DFT-r2SCAN predicts that BeCd2S2Se in Imm2 (remark: without LO-TO splitting) has a highest zone-center phonon of 503 cm-1.
DFT-r2SCAN gives Cd2 K1 Rb1 S4 Sr1 in Cm a mean electronic relative permittivity of 4.067 and a long-wavelength refractive index (mean over directions) of 2.017.
DFT-r2SCAN predicts that Ag1 Ga1 I4 in I-4 has a volume of 41 Å³/atom.
BEEF-vdW gives Ti2Nb in I4/mmm a volume of 17 Å³/atom.
DFT-PBEsol gives Ag1 In2 Li1 S1 Se3 in P1 a bulk modulus of 43 GPa.
DFT-HSE06 gives Al1 Ba1 Ni1 Pd1 in R3m a density of states within about 0.2 eV of the Fermi level of 0.381 states/eV per atom and a mean Fermi velocity of 5.370 10⁵ m/s.
DFT-HSE06 predicts that copper aluminum ditelluride in I-42d (+3% biaxial strain in the (100) plane) has a lowest optical phonon at the zone centre (negative if imaginary) of 60.09 cm⁻¹.
HISS+SOC gives Ge7 Si4 Sn1 in P1 (-0.8% biaxial strain in the (001) plane) a calculated smallest direct gap of 1.395 eV, an energy relative to the unstrained cell of 1.864 meV/atom and a mean in-plane stress, positive in tension of -1.698 GPa.